First-principles data

Crystal & Space group & System & Functional & Remark & Result & experiment \\
\hline
Li4AgF5 & R-3m & +2% biaxial strain in the (0001) plane & PBE & - & average volume per atom 10 Å³ per atom & - \\
Te2As2S & C2/m & -1.2% biaxial strain in the (100) plane & LDA & doubtful: the gap is so narrow that the bands may be crossed or inverted & theoretical direct gap Eg,dir 0.075 eV & - \\
MgY₂H₈ & - & two-dimensional crystal & r2SCAN & - & lowest ω_opt(Γ) (< 0 if imaginary) -316.7 1/cm & - \\
In₃AlN₄ & P3m1 & - & HSE03 & - & theoretical bandgap energy 1.0 eV & - \\
MnFePd₃Co₃ & P2/m & +4.5% (010) biaxial strain & AM05 & - & mean density of states in a window of roughly ±0.2 eV centred on EF 0.954 states/eV per atom; spin polarization around the Fermi energy -61.14 %; max. atomic spin moment ms 3.481 Bohr magnetons & - \\
CoPtNi & Imm2 & -1% biaxial strain in the (001) plane & PBE & - & a-axis lattice constant 2.626 Å; length of lattice vector b 3.594 Å; lattice parameter c 7.942 Å; mass density 13.85 g/cm3; average nearest-neighbor distance 2.555 Å; minimum first-shell coordination distance d_min of Pt 2.588 Å & - \\
GeSi₂ & P3̄m1 & +2% biaxial strain in (0001), no Poisson relaxation & LDA & - & theoretical direct gap Eg,dir 0.947 eV & - \\
LiTiO₂ & R3m & - & PBE & - & average volume per atom 9 Å³ per atom & - \\
tetragonal BaTiO3 & P4mm & +0.5% uniaxial strain along [001] & TPSS & - & effective mass of electrons 0.66 m_e & unstrained BaTiO3 (P4mm): electron mass = 6.5 m_e \\
Nb2CAl MAX phase & P63/mmc & - & WC & - & mean density of states in a window of roughly ±0.2 eV centred on EF 0.399 states/eV per atom & - \\
Hf4ZrSe10 & P-3m1 & -2.4% biaxial strain in the (0001) plane & rev-vdW-DF2 & - & average volume per atom 24 Å³ per atom & - \\
SiGe₃C₄ & P4̄3m & -3% (111) biaxial strain & PBEsol & - & E_strained − E_unstrained 35.52 meV/atom; average in-plane stress (tensile positive) -17.34 GPa & - \\